Our DFT code (PBEsol) predicts that HfO2: monoclinic HfO2 with 1 Ag, 1 C, 1 O and 1 H added, in charge state +2, structure 152d85 has an E − E_start of -6.08 eV.
DFT-r2SCAN gives Tm3Ni2In4 (P-3m1, #164) a D_calc of 9.37 g/cc, an E_hull (compound itself excluded from the hull) of 94 meV/atom and a DOS at the Fermi level of 0.29 per eV per atom.
r2SCAN+rVV10 predicts that the (0001) surface of TlScSe2 (R-3m) has a surface formation energy of 0.3 J/m^2.
DFT-HSE06 gives AuScSe2 (P63/mmc) a calculated band gap of 1.5 eV.
DFT-PBE predicts that a (0001)-oriented surface of Ba2Ce4Rh11 (P-3m1, #164) has a work function of 1.9 eV.
r2SCAN, against HSE06's band edges predicts that N on the O site (NO) in RbGaO2 (R-3m, #166) has a donor transition level below the conduction band minimum of 3.38 eV, an E_A − E_V of 2.44 eV and a depth ΔE of the deepest defect level from the closer of E_c and E_v of 2.30 eV.
DFT-r2SCAN predicts that Y2AcPd (Pnma, #62) has a net spin moment of 0.2 Bohr magnetons per atom.
VASP (PBEsol) predicts that GeSi grown at 900 °C with 10% Si and Ga doping of 10^19.92 cm⁻³ (remark: an upper limit) has a base-10 logarithm of the compensating charge per cubic centimeter of 12.
r2SCAN+rVV10 gives CeZrSb (P4/nmm, #129) an E_form of -0.9 eV/atom.
VASP (PBEsol with hybrid band edges) predicts that ZnTe-based alloy (CdTe fraction: 5%, dopant: P, doping level: 10^19.35/cm³, growth temp.: 1000 °C, anion share: 0.2) (remark: in holes, at the solubility limit) has a log₁₀ of the upper limit on doping in cm⁻³ of 19.33.
Our DFT code (PBE) predicts that Cu on Rh(111) at 400 °C and 10000 Pa with +2% applied strain (remark: counted from water less hydrogen) has a ΔE(O*) of 0.62 eV.
RPBE against the same mixture gives CsBaInTe3 (Cmcm) (compare: mixture) a RPBE formation energy with respect to the mixture of competing phases of -10 meV/atom.
DFT-PBEsol gives the Os/Co3/Cu2 stack an elastic strain energy stored in the magnetic film and capping layer of 2.57 J/m^2.
VASP (PBE+U) predicts that the strontium–oxygen defect pair in the Al4Ga32N36 lattice has a defect energy level relative to the valence band maximum of 0.6358 eV, a log10 hole capture coefficient of -6.72 cm³/s, a DLTS peak temperature T_m of 297 K and a photoluminescence (PL) transition energy of 2.38 eV.
PBEsol barriers and modes in the five-frequency model gives Sb in Cu at 380 °C and −0.8 GPa (remark: positive pressure is hydrostatic tension) a common logarithm of the diffusion constant of the solute in cm²/sec of -15.58.
PET-MAD, by classical dynamics gives Cu3Zn2S4 (Pm, #6) (element: Cu, temperature: 600, vacancies: 0) a log₁₀ D_tr of Cu in the defect-free crystal at 600 K (uMLIP-MD, value or upper bound) of -5.96 cm²/s and an Arrhenius activation energy of Cu diffusivity in the defect-free lattice from MD with a universal interatomic potential of 0.29 eV.
DFT-r2SCAN gives Pb3Sb4O13 (R3m, #160) a V/N of 14 Å³/atom.
r2SCAN+rVV10 predicts that the (331) surface of YScAu2 (Fm-3m) has a surface formation energy of 1.4 J/m^2.
r2SCAN+rVV10 gives BaSrPdHg (F-43m, #216) a D_calc of 7.45 g/cc, an E_hull (compound itself excluded from the hull) of 103 meV/atom, a cohesive energy per atom of 2.83 eV/atom and a DOS at the Fermi level of 0.71 per eV per atom.
DFT-PBE gives the (110) surface of ThSi (Pnma) a work function of 3.1 eV.
DFT-r2SCAN gives orthorhombic perovskite lanthanum scandium oxide a r2SCAN electronic dielectric constant of 4.63.
r2SCAN+rVV10 gives a (3 3 1)-oriented surface of fluorite-type scandium(II) hydride (Fm-3m, #225) a work function of 2.5 eV.
r2SCAN+rVV10 predicts that the (111) surface of Au2InGa2Sn (Fmm2) has a surface formation energy of 0.7 J/m^2.
r2SCAN+rVV10 predicts that Y3ScH (Pm-3m, #221) has a V/N of 24 Å³/atom.